First-principles data

crystal  space group  functional  remark  mixing energy relative to RhCoHgAl and RhCoHgGa in the F-43m structure [meV/atom]
Rh2Co2Hg2AlGa  P-4m2  SOGGA  doubtful: it includes the strain energy of another functional's geometry  -1.303